DFT results

* Ni3Al2ZnGa [C2/m]: MACE-MPA-0 (machine-learned potential) modulus of rigidity (Hill average) 54.10 GPa, Young's modulus (Voigt–Reuss–Hill average) 142.8 GPa, frequency of the highest optical mode at Γ in the computed cell 349.7 cm-1, energy of mixing ΔE_mix (reference states: Ni3Zn3Ga and Ni3Al3Ga, both in space group R-3m) -1.812 meV/atom, Hill-averaged Poisson ratio 0.320, polycrystalline longitudinal elastic wave velocity v_l 5.649 km/s